DFT results

Task: estimate the detailed balance with unit sticking on optB88-vdW//rev-vdW-DF2 result for AlI$_{3}$ adsorbed on the Al/Sc-terminated Al$_{3}$Sc(111) surface (remark: the same calculation in rev-vdW-DF2 missed its lab check on binding energies).
Answer: log10 of the rate constant for desorption in s⁻¹ at 200 °C -9.6, log10 of the rate constant for desorption in s⁻¹ at 300 °C -5.0 and log10 of the rate constant for desorption in s⁻¹ at 400 °C -1.9

Task: estimate the rev-vdW-DF2 result for the reaction Ni(Cp)* → Ni* + (Cp)* on Al/Ni-terminated NiAl(110) precovered with 2.1 I per nm² (slab area 0.94 × 10⁻¹⁴ cm² per cell) (remark: this method missed its lab check on clean surfaces' barriers; only an estimate, as no saddle converged).
Answer: forward barrier E$_{a}$,fwd, referenced to the adsorbed reactant 1.64 eV, reverse reaction barrier with respect to separately adsorbed products 0.62 eV and ΔE$_{TS}$ relative to the clean surface (gas-phase reference for both) -0.21 eV